- amorphous HfO$_{2}$ surface with an OH density of 6.7 nm⁻², reaction O-H* + HfCpCl3 → O-HfCl3* + CpH (HfCpCl3 = trichloro(cyclopentadienyl)hafnium) at a full inhibitor layer of butanethiol (bound by BuSH + OH* → C4H9S* + H2O; 3.3 per nm²), less one molecule per cell,, 1.19 nm² cell, gas at 10 Pa: transition-state theory on r2SCAN+rVV10 (remark: not checked against measurements; one patch of a glass that a learned potential made; with estimated vibrations) log10 of the net rate per site in s⁻¹ at 150 °C, for this reaction in the absence of competing ones -5.8, log10 of the net rate per site in s⁻¹ at 250 °C, for this reaction in the absence of competing ones -2.5, log10 of the net rate per site in s⁻¹ at 350 °C, for this reaction in the absence of competing ones -2.0